Calculated properties

r²SCAN gives the Si_{Hf}-Ti_{Hf} complex in monoclinic HfO2 (space group P2_1/c) (charge state 0) a Bader partial charge q on one oxygen atom lying 3.0 Å from the defect center of -1.50 e, a Bader partial charge q on one oxygen atom lying 3.2 Å from the defect center of -1.29 e, a Bader partial charge q on one oxygen atom lying 3.5 Å from the defect center of -1.29 e, a Bader partial charge q on one oxygen atom lying 3.6 Å from the defect center of -1.46 e, a Bader partial charge q on one oxygen atom lying 3.7 Å from the defect center of -1.20 e and a Bader partial charge q on one oxygen atom lying 4.1 Å from the defect center of -1.32 e.